Calculations on Co3 Zn1 in P4/mmm with DFT (PBEsol) (remark: without LO-TO splitting) yield a top zone-centre optical mode of 279 cm^-1. Calculations on Ti2Al3 in I4/mmm with PET-OMAD-S (machine-learned potential) (remark: without LO-TO splitting) yield a top zone-centre optical mode of 338 cm^-1. With Stillinger-Weber (force field), we obtain for Cd2Zn3S4Se in Imm2 (remark: without LO-TO splitting) a top zone-centre optical mode of 450 cm^-1. Calculations on Pb1 S1 Se1 Sn1 in Cm with PET-OMat-S (machine-learned potential) (remark: without LO-TO splitting) yield a top zone-centre optical mode of 186 cm^-1. Calculations on Ga5P2As2Sb in C2 with MACE-MPA-0+D3(BJ) (machine-learned potential) (remark: without LO-TO splitting) yield a top zone-centre optical mode of 357 cm^-1. Calculations on Hf4NbN5 in I4/m with SevenNet-l3i5 (machine-learned potential) (remark: without LO-TO splitting) yield a top zone-centre optical mode of 499 cm^-1. Calculations on Cd4 S4 Te1 Zn1 in R3m with PET-OMAD-S+D3(BJ) (machine-learned potential) (remark: without LO-TO splitting) yield a top zone-centre optical mode of 324 cm^-1. Calculations on ordered Cd₀.₈Hg₀.₂Te in Cm with Stillinger-Weber (force field) (remark: without LO-TO splitting) yield a top zone-centre optical mode of 201 cm^-1. With DFT (r2SCAN), we obtain for Fe1 Ga1 V2 in Ama2 (remark: without LO-TO splitting) a top zone-centre optical mode of 319 cm^-1. Calculations on Al1 Bi2 O6 Sc1 in P2₁/c with DFT (PBEsol) (remark: without LO-TO splitting) yield a top zone-centre optical mode of 659 cm^-1. With DFT (PBEsol), we obtain for Al1 La1 Mg1 Y1 in F-43m (remark: without LO-TO splitting) a top zone-centre optical mode of 221 cm^-1. Calculations on Mn2 V1 Zn1 in P4/mmm with DFT (r2SCAN) (remark: doubtful; without LO-TO splitting) yield a top zone-centre optical mode of 242 cm^-1. With DFT (PBEsol), we obtain for Ca1 Cu1 Mg1 in P2₁/c (remark: without LO-TO splitting) a top zone-centre optical mode of 239 cm^-1. Calculations on Au2 Pd1 Sn4 in C2/m with MACE-MPA-0 (machine-learned potential) (remark: without LO-TO splitting) yield a top zone-centre optical mode of 151 cm^-1. Calculations on CaPdSeO6 in P312 with DFT (PBEsol) (remark: without LO-TO splitting) yield a top zone-centre optical mode of 681 cm^-1. With MACE-MPA-0+D3(BJ) (machine-learned potential), we obtain for double perovskite La₂ZnPtO₆ (remark: without LO-TO splitting) a top zone-centre optical mode of 588 cm^-1. With MACE-MPA-0 (machine-learned potential), we obtain for Cu1 Mn1 Sr1 Te3 in P2₁/m (remark: without LO-TO splitting) a top zone-centre optical mode of 173 cm^-1. Calculations on Co1 Ni2 Si2 Ti1 in P2₁/m with DFT (PBEsol) (remark: without LO-TO splitting) yield a top zone-centre optical mode of 461 cm^-1. Calculations on Au1 In8 Pd6 in R-3 with DFT (PBEsol) (remark: without LO-TO splitting) yield a top zone-centre optical mode of 194 cm^-1. With DFT (PBEsol), we obtain for Al3 Au2 Hf3 Ir1 in P-62m (remark: without LO-TO splitting) a top zone-centre optical mode of 372 cm^-1. With DFT (PBEsol), we obtain for Al2 Ba2 Zn1 in Immm (remark: without LO-TO splitting) a top zone-centre optical mode of 292 cm^-1. Calculations on SrRhCoAs2 in I-4m2 with PET-OMat-S (machine-learned potential) (remark: without LO-TO splitting) yield a top zone-centre optical mode of 258 cm^-1. Calculations on Cu1 Li5 O4 in P-1 with SevenNet-0 (machine-learned potential) (remark: without LO-TO splitting) yield a top zone-centre optical mode of 565 cm^-1. With DFT (PBEsol), we obtain for Ag1 Au5 Zn4 in P4/mmm (remark: without LO-TO splitting) a top zone-centre optical mode of 170 cm^-1. With rVV10, we obtain for LaPtI in P-3m1 (remark: without LO-TO splitting) a top zone-centre optical mode of 161 cm^-1. Calculations on PtNi2Cu3 in P-6m2 with EAM (force field) (remark: without LO-TO splitting) yield a top zone-centre optical mode of 280 cm^-1. Calculations on I1 O6 Pb1 Sc1 in P312 with MACE-MPA-0 (machine-learned potential) (remark: without LO-TO splitting) yield a top zone-centre optical mode of 663 cm^-1. Calculations on Hg2 Se2 Te3 Zn3 in R3m with Stillinger-Weber (force field) (remark: without LO-TO splitting) yield a top zone-centre optical mode of 293 cm^-1. With DFT (PBEsol), we obtain for Au1 In1 Se3 Sn1 in Cmcm (remark: without LO-TO splitting) a top zone-centre optical mode of 223 cm^-1. Calculations on Cr8Co in I4/mmm with MEAM (force field) (remark: without LO-TO splitting) yield a top zone-centre optical mode of 299 cm^-1. Calculations on Ag5 Pt1 in P-62m with EAM (force field) (remark: without LO-TO splitting) yield a top zone-centre optical mode of 182 cm^-1. Calculations on Ru4RhNi in P3m1 with PET-OMat-S (machine-learned potential) (remark: without LO-TO splitting) yield a top zone-centre optical mode of 266 cm^-1.